DFT results

α-cristobalite SiO2(101) with 4.9 single silanols per nm², surface O atom (bonded to H and Si, and to Hf of the adsorbate; donating an H bond to O; 0.1 Å below the adsorbate-free surface's top heavy atom) beside the adsorbed product of the step O-HfCl3* + H2O2 → O-HfCl2(OOH)* + HCl (earlier: HfCl4 binds at O-H and loses Cl as HCl), coverage 0.61 per nm² by r2SCAN+rVV10 (remark: the product may have lower forms) -> bond length O-H 0.98 Å, bond length O-Si 1.68 Å, bond length O-Hf (to the adsorbate) 2.32 Å, hydrogen-bond length from H to its acceptor (donated to O) 2.11 Å